Simulation summary

We ran DFT-r2SCAN on a neutral Cr vacancy in CrRh3 [Pm-3m] (Cr-rich) and found that its formation energy is 2.35 eV. When a neutral O vacancy in calcite-type TiBO3 [R-3c] (O-rich) is calculated with DFT-r2SCAN, the formation energy is 6.66 eV.